Simulation summary

1. the reaction SiH3SiH2SiH2* → SiH3SiH2* + SiH2* on Ni/Si-terminated NiSi(010) (axes b < a < c): harmonic transition-state theory on r2SCAN+rVV10//rev-vdW-DF2 (remark: the same calculation in rev-vdW-DF2 missed its lab check on barriers; the barrier may be far too high, as the path may not begin at the reactant's lowest pose) log10 of the reverse rate constant in s⁻¹ at 300 °C, per site at unit coverages -1.0
2. a Ga vacancy near the interface of pseudomorphic Al0.5Ga0.5N on GaN(0001), 4.1 Å into the Al0.5Ga0.5N from interface 1, the Ga face, (0001), of GaN against Al0.5Ga0.5N, at a site bonded to 4 N: HSE06 (remark: one site in one model; a broken-symmetry spin state; this method missed its lab check) U_eff = E(q+1) + E(q−1) − 2E(q) at q = 0 0.72 eV
3. a-InGaZnO (In:Ga:Zn = 2:1:2), O atom (neighbours In at 2.05 Å (which has 5 O), In at 2.07 Å (3 O), In at 2.19 Å (5 O); 2.92 Å from the defect) at an O vacancy with one H 3.3 Å away (charge 0; as H on metal; the missing O was bonded to 1 In, 1 Ga and 1 Zn; the metals nearest to the vacant site are In at 1.7 Å, Zn at 2.1 Å, In at 2.2 Å, Ga at 3.4 Å and In at 3.5 Å): r²SCAN (remark: not checked against measurements; a learned potential made the glass; this form is never the stable one in HSE06) A_iso(¹⁷O) -31.2 MHz, principal ¹⁷O hyperfine coupling constant of smallest magnitude -15.3 MHz, principal ¹⁷O hyperfine coupling constant of intermediate magnitude -15.8 MHz, largest-magnitude principal value of the ¹⁷O hyperfine tensor -62.4 MHz
4. rutile titanium dioxide (#136), Pd-on-Ti substitution, total magnetization (μB): 1 for q = -1, 2 for q = -2: r²SCAN (remark: depends on the cell's size) total mass-weighted distortion ΔQ (-1/-2) 1.51 amu^½ Å, largest single-atom relaxation between charge states -1 and -2 0.13 Å
5. SiO2 on GaN(1-100), Si atom (bonded to 4 O at 1.58 to 1.67 Å; 2.8 Å from the defect's centre; 1.8 Å into the amorphous SiO2 from the interface) at an N vacancy with added 2 H (charge +3; 0.3 Å into the amorphous SiO2 from the interface) in a stack: HSE06 ΔSCF (remark: atoms' shifts narrowly missed their lab check; one small model of the interface; atoms move off their sites; the passivant doesn't stay bonded at the defect; a lower structure may be missing; the frozen core made Si's shifts 12% too large in test molecules) change in the same atom's Si 2p binding energy on introducing the defect 1.74 eV
6. c-SrTiO3:Zr (Pm-3m) with Zr_Ti on 6.25% of Ti sites, 1.0×10²¹ cm⁻³, periodic dopants in the neutral charge state, lattice vectors of the r2SCAN-relaxed undoped host, spin-orbit effects omitted: LAK on r2SCAN geometries (remark: not checked against measurements; forms that distort the whole host were lower) electron–dopant scattering potential (rms matrix element × cell volume) for states 0.80 Å⁻¹ apart and 0.09 eV from the band edge 69 eV Å³
7. O vacancy with added 2 H near the interface of amorphous Al2O3 on ZnO(11-20), 0.5 Å deep in a-Al2O3, measured from interface 1: HSE06 (remark: one site in one model) net magnetic moment (spin only) in charge state 0 0.00 μ_B
8. glassy TeO2, reaction Te-O + NH3 → Te-NH2 + H-O of one molecule with one Te-O bond, averaged over 3 representative bonds: PBE0-D3(BJ) on r2SCAN+rVV10 geometries (remark: barely checked against measurements; a learned potential made the glass; probably about 0.2 eV too low, to judge by coupled cluster on molecules; many such bonds gave no path; at some sites the attacked bond doesn't fully break; at some sites a higher saddle may lie on the way) transition-state energy relative to the gas-phase molecule and pristine glass 1.53 eV